At the SevenNet-l3i5+D3(BJ) (machine-learned potential) level, a Zn₂MgO₃(010) slab (Imm2) (4.9 Å thick film) shows an E_surf of 1.22 J/m^2.
According to DFT (PBE), a (110)-oriented surface of CdTe (cadmium telluride) (13.8 Å thick film) (remark: doubtful: it includes the strain energy of another functional's geometry) has an E_surf of 0.27 J/m^2.
At the r2SCAN meta-GGA level, S substituting for Br in SrHBr (P4/nmm) (1 in 16) shows a substitutional energy of 2.49 eV.
According to PBE+D3(BJ), B(Si) in ordered Ge₁.₅Si₁.₅N₄ (P-6) (substitution level 1/6) (remark: doubtful: it includes the strain energy of another functional's geometry) has a substitutional energy of 2.93 eV.
According to PBEsol0, a neutral O vacancy (site 1 of 6) in SnSiO4 (P2) (36-atom cell) has a calculated width of the largest electronic gap close to E_F of 4.286 eV and a calculated HOMO-LUMO gap of 4.286 eV.
At the r2SCAN meta-GGA level, neutral V(As) (site 3 of 3) in Al₂Ga₂PAs₃ (P1) (32-atom supercell) shows a highest spin magnetic moment among all atomic sites of 0.092 μB.
At the DFT (PBEsol) level, a GaInO₃(11-20) slab (R3c) (5.3 Å thick film) shows an EA of 5.42 eV.
At the MACE-MPA-0 (machine-learned potential) level, a PtCoGeSi(001) slab (P2₁) (5.5 Å thick film) shows an E_surf of 0.90 J/m^2.
According to GFN1-xTB (tight binding), TiO (titanium monoxide) (Pm-3m) has a density of electronic states g(E) within roughly 0.4 eV on either side of the Fermi level of 1.513 states/eV per atom.
According to DFT (PBE), a (001)-oriented surface of GeO₂ (germanium dioxide) (P4₃2₁2) (7.3 Å thick film) has an E_surf of 1.41 J/m^2.
According to PET-OMAD-S (machine-learned potential), neutral V(Hf) in ordered Hf₀.₄Zr₀.₆N (C2/m) (30-atom host supercell, chemical potentials taken from the elemental phases) has a defect formation enthalpy ΔH_f of 2.90 eV.
At the DFT (PBEsol) level, an α-PbO2-type tin dioxide(001) slab (Pbcn) (10.5 Å thick film) shows an E_surf of 1.56 J/m^2.
At the DFT (PBEsol) level, neutral V(Pb) in tetragonal lead titanate (+2% biaxial (001) strain, 40-atom supercell, elemental reference states) shows a defect formation enthalpy ΔH_f of 4.52 eV.
According to HSE06 hybrid DFT, the (001) surface of Li2HOI (Pnma) (6.6 Å film) has an EA of 1.82 eV.
At the HSE06 hybrid DFT level, a 2D sheet of SnHfS₂Se₂ (Pm) (thickness of 2 layers) (remark: doubtful: the gap is so narrow that the bands may be crossed or inverted) shows a calculated band gap E_g of 0.11 eV.
At the SevenNet-0 (machine-learned potential) level, neutral Fᵢ in GeSi₂ (P-3m1) (Si-rich limit, 24-atom supercell) shows a defect formation enthalpy ΔH_f of -1.84 eV.